Simulation summary

AlTaTe4 [P2/m] by PBE+D3(BJ) -> lowest optical phonon at the zone centre (negative if imaginary) 30.50 cm⁻¹
IrPtO4 [P-421m] by DFT-PBE -> lowest optical phonon at the zone centre (negative if imaginary) -123.7 cm⁻¹